Formula  System  Method  Remark  Result
w-GaN:Sc with Sc at 16.7% of cation sites, located in every other (0001) cation plane  Ga40Sc8N48 cell relaxed to zero stress, P reversal in 48 f.u., lowest-energy path obtained with no constraints imposed  r2SCAN+rVV10  -  volume per cation at the transition state 24.13 Å^3; (c/a)_TS 1.631; calculated VBM–CBM gap (at the transition state) 2.33 eV
wurtzite Al0.67Sc0.33N with Be on 8.33% of the cation sites and O on 8.33% of the anion sites  stress-free, one quasi-random Al28Sc16Be4N44O4 cell, uniform polarization reversal through the layered hexagonal structure  r2SCAN+rVV10  -  volume per cation at the transition state 21.57 Å^3; (c/a)_TS 1.292; calculated VBM–CBM gap (at the transition state) 2.00 eV
tetragonal (P42/nmc) ZrO2 with La on 6.25% of the cation sites, Al on 6.25% of the cation sites and compensating vacancies on 3.12% of the O sites  stress-free, one quasi-random Zr28La2Al2O62 cell  r2SCAN+rVV10  the tetragonal cell is distorted, and is tetragonal only on average  unit-cell volume per cation site 33.90 Å^3
antipolar orthorhombic (Pbca) Hf0.5Zr0.5O2  clamped to the polar phase's (001) plane at -1% biaxial strain, in its own lowest orientation, one quasi-random Hf16Zr16O64 cell  r2SCAN+rVV10  -  unit-cell volume per cation site 32.99 Å^3; average in-plane stress (positive = tensile, negative = compressive) -3.2 GPa